* LaY3O4I4 (space group I4mm): vdW-DF-cx E_f -3.1 eV atom⁻¹
* Lu2TaNbO8 (space group P2), neutral niobium-on-lutetium antisite defect (site 2 of 2), 24 atoms per supercell: DFT-PBEsol total spin magnetic moment of the cell 1.999 Bohr magnetons, highest spin magnetic moment among all atomic sites 1.049 Bohr magnetons